Sr2AuBiO6 (C2/m, monoclinic) / optB86b-vdW (remark: doubtful: it includes the strain energy of another functional's geometry) / formation energy: -1.79 eV atom⁻¹